We ran PBEsol (partly with r2SCAN force constants) + T-matrix and Boltzmann transport on Ca at the Si position (Ca_Si) in 4H-silicon carbide (4H polytype, quasi-cubic Si site, q = +1, spin moment 3 μ_B, without phonon-carrier scattering, isotropic average) (remark: the same calculation in r2SCAN missed its lab check on dopants that give free carriers; the defect's scattering is probably a little low; leaves out scattering by the defect's spin or reorientation; from a small supercell, whose images affect the defect strongly) and found that its n_defect for a 10% reduction in κ_L at 300 K is 1.1e+18 cm⁻³ and its n_defect for a 50% reduction in κ_L at 300 K is 3.7e+19 cm⁻³.

We ran HSE06 (partly with r2SCAN force constants) + T-matrix and Boltzmann transport on interstitial F in C in Fd-3m (neutral, 1 unpaired electron) (remark: the same calculation in r2SCAN missed its lab check; leaves out scattering by the defect's spin or reorientation; from a small supercell, whose images affect the defect strongly; rough, as an atom is too loosely held to be harmonic) and found that its n_defect for a 10% reduction in κ_L at 300 K is 2.3e+18 cm⁻³ and its n_defect for a 50% reduction in κ_L at 300 K is 4.3e+19 cm⁻³.

We ran r2SCAN + T-matrix and Boltzmann transport on H at an interstitial site (Hᵢ) in wurtzite aluminum nitride in P6₃mc, hexagonal (defects of charge +1, no scattering by free electrons or holes, mean over crystal directions) (remark: this method missed its lab check on dopants that give free carriers; the defect's scattering is probably a little low; rough, as an atom is too loosely held to be harmonic) and found that its n_defect for a 10% reduction in κ_L at 300 K is 2.5e+18 cm⁻³ and its n_defect for a 50% reduction in κ_L at 300 K is 5.4e+19 cm⁻³.

When B at the Ga position (B_Ga) in indium gallium zinc oxide in R3m, rhombohedral (ordered structure, neutral defect, directionally averaged) is calculated with PBEsol (partly with r2SCAN force constants) + T-matrix and Boltzmann transport (remark: the same calculation in r2SCAN missed its lab check; the real, disordered material conducts heat much less well), the n_defect for a 10% reduction in κ_L at 300 K is 5e+19 cm⁻³ and the n_defect for a 50% reduction in κ_L at 300 K is 1e+21 cm⁻³.

When In at the Si position (In_Si) in zinc-blende Ge₀.₅Si₀.₅ in F4̄3m, cubic (ordered host, defect in charge state -1, excluding free-carrier scattering) is calculated with r2SCAN + T-matrix and Boltzmann transport (remark: this method missed its lab check on dopants that give free carriers; the real, disordered material conducts heat much less well), the n_defect for a 10% reduction in κ_L at 300 K is 1.6e+18 cm⁻³ and the n_defect for a 50% reduction in κ_L at 300 K is 4.1e+19 cm⁻³.

When Al at an interstitial site (Alᵢ) in wurtzite gallium nitride in P6₃mc, hexagonal (defects of charge +3, no scattering by free electrons or holes, mean over crystal directions) is calculated with HSE06 (partly with r2SCAN force constants) + T-matrix and Boltzmann transport (remark: the same calculation in r2SCAN missed its lab check on dopants that give free carriers; the defect's scattering is probably a little low), the n_defect for a 10% reduction in κ_L at 300 K is 2.4e+18 cm⁻³ and the n_defect for a 50% reduction in κ_L at 300 K is 3.4e+19 cm⁻³.